{"formula": "cubic Ta₇Nb₅Cr₄", "sg": "P4̄3m, No. 215", "xc": "WC", "remark": "doubtful: it includes the strain energy of another functional's geometry", "enthalpy of mixing ΔH_mix from the Fm3̄m end members Nb₃Cr and Ta₃Cr [meV/atom]": -18.24}